First-principles data

- Eu2HfN3 (space group P-3m1), (10-12) surface: r²SCAN (remark: on (10−12), N next to Hf, H to Eu, Hf and N, at a higher saddle than the lowest, with the bond at 1.25 Å) NH3 dissociation TS energy (r2SCAN) -0.29 eV
- ZnAl2O4 spinel (space group Fd-3m): an optimally tuned hybrid with spin-orbit coupling calculated E_g 7.53 eV
- KNb2Ni8Bi2 (space group I4/mmm): r²SCAN heat of formation -0.21 eV atom⁻¹
- Si2Te3I2 (space group P-4, No. 81): G0W0@r2SCAN (with r2SCAN's spin-orbit coupling added) calculated minimum direct band gap (G0W0+SOC) 2.60 eV, calculated G0W0+SOC direct–fundamental gap difference 0.05 eV
- lead(II) selenide (space group Cmcm, No. 63), hydrogen interstitial defect (H_i): r2SCAN+rVV10, against HSE06's band edges trap depth of the deepest defect level, relative to the nearest band edge 0.25 eV, donor ionization energy 0.25 eV, E_A − E_V 1.07 eV, ΔE_form(H_i, q = +1) at the VBM 0.77 eV
- Ni2Zr3Sc3 (space group Amm2, No. 38): r²SCAN heat of formation -0.21 eV atom⁻¹
- (111) Heusler AlTaNi2 surface, no spin: r²SCAN work function Φ 4.62 eV
- ZnCuSe2 (space group R3m, No. 160): optB86b-vdW heat of formation -0.36 eV atom⁻¹
- CdCu2O4 (space group I41/amd, No. 141): HSE06 calculated smallest direct band-gap energy E_g,dir 2.71 eV, calculated E_gap with SO coupling 2.41 eV
- Ca16Hf15TeO48 (space group P1): r²SCAN hole self-trapping energy 1.15 eV, depth of the hole polaron level 2.38 eV
- Lu2Se3 (space group P-1): r²SCAN heat of formation -2.06 eV atom⁻¹
- (101) NbSi surface (space group Cmcm, No. 63): r²SCAN work function Φ 4.37 eV
- GaLa3O (space group Pm-3m, No. 221): r²SCAN incompressibility 72 GPa
- OsTeS (space group P213), (100) surface: r2SCAN+rVV10 surface energy per unit area 1.42 J m⁻²
- LaLuB2O6 (space group Pmc21, No. 26): r²SCAN mean atomic volume 11.7 Å^3/atom
- ZnCl2 (space group P21/c): r2SCAN+rVV10 ρ_calc 3.16 g/cc, energy relative to competing phases -737 meV/atom, cohesive energy 2.86 eV atom⁻¹ [experimental value: density = 2.98 g/cm³ (γ, calculated from lattice parameters); ZnCl2 (phase not stated): cohesive energy = 2.67 eV per atom]
- (0001) ordered W1.5Mo1.5Al surface (space group R32, No. 155): r²SCAN work function Φ 4.33 eV
- AlMgLuCaLi2N4 (space group P21/c, No. 14): PBE0 magnetization M 0.00 μB/atom
- rhombohedral tricalcium silicate: r²SCAN magnetization M 0.00 μB/atom
- (101) OsWSc surface (space group Imma, No. 74): r²SCAN surface energy per unit area 2.68 J m⁻²
- CsSbO2 (space group C2/c, No. 15), germanium substitutional on antimony (Ge_Sb): r2SCAN+rVV10, against HSE06's band edges E_A − E_V 2.12 eV, trap depth of the deepest defect level, relative to the nearest band edge 1.34 eV
- Hf5ScC6 (space group C2/m, No. 12): r²SCAN heat of formation -0.99 eV atom⁻¹
- Ca18Mg5PtO24 (space group P1): PBE0 calculated E_g 4.78 eV
- Al2MoTiSi2 (space group Pmma, No. 51): r²SCAN magnetization M 0.00 μB/atom